DFT results

the gas-phase dissociative ionization e⁻ + MoCpMe(CO) → MoCpMe + CO⁺ + 2 e⁻ by ωB97M-V//ωB97X-D3(BJ) (remark: not checked against measurements; a ground state's spin is unsure) -> minimum energy thermochemically required for the reaction at 0 K 15.69 eV